compound & symmetry & method & WF [eV] \\
\hline
tetragonal HfTeTi(001) surface & P4/nmm & optB86b-vdW & 4.06 \\